First-principles data

[r²SCAN] AlIrZrMg in F-43m, (110) facet, 9.0 Å film: vacuum work function = 3.7 eV
[GGA-PBEsol] Ti6C5O in C2/m, (010) facet, 4.5 Å film: vacuum work function = 4.1 eV
[HSE] Au4BaAs2, (100) film, about 12 Å thick (on the ordered crystal's own axes), with Ag for the outermost Au: vacuum work function = 3.1 eV
[LDA] MoWGe2 in P-6m2, (11-20) facet, 11.1 Å film: vacuum work function = 4.7 eV
[GGA-PBEsol] AlMn3Nb2 in P63/mmc, (10-10) facet, 12.5 Å film: vacuum work function = 4.3 eV
[r2SCAN+D3(BJ)] Ta2PtS2Se4 in C2/m, sheet, 2 layers (remark: doubtful): vacuum work function = 5.2 eV
[LDA] Al3Cu7 in C2/m, (110) facet, 10.7 Å film: vacuum work function = 4.8 eV
[mTASK] Al5Co3Ru2 in P4/mmm, (101) facet, 11.3 Å film: vacuum work function = 3.4 eV
[GGA-PBEsol] Zn3CuPt in C2/c, (001) facet, 8.7 Å film: vacuum work function = 4.8 eV
[LDA] NpSe in Fm-3m, (110) surface, 12.1 Å film: vacuum work function = 3.2 eV
[GGA-PBEsol] GaLa3O in P4/mmm, (110) facet, 5.3 Å film: vacuum work function = 2.8 eV
[r2SCAN+rVV10] Cu8Fe in I4/mmm, (100) facet, 7.6 Å film (remark: not the ground state): vacuum work function = 4.6 eV
[LDA] AuPd2Y2 in P4/mbm, (100) facet, 11.1 Å film: vacuum work function = 3.6 eV
[BEEF-vdW] V2Ti3N4 in C2/m, (001) facet, 18.6 Å film: vacuum work function = 4.1 eV
[HSE] Zr3Rh2AuAl3 in P-62m, (10-10) surface, 12.5 Å film: vacuum work function = 3.9 eV
[GGA-PBEsol] Zr3C2N, (10-10) film, about 8 Å thick ({211} on the underlying cubic axes), with B for the outermost C: vacuum work function = 4.0 eV